Simulation summary

Si2Cl6 adsorbed on Si-terminated tetragonal MoSi2(112) precovered with 6.5 Cl per nm², 1.24 nm² cell / rev-vdW-DF2 (remark: the surface itself rearranges; may include a further rebuilding of the surface) / length of the Cl–Si bond in the adsorbed state 2.05 angstrom / Si–Si bond distance in the adsorbate 2.34 angstrom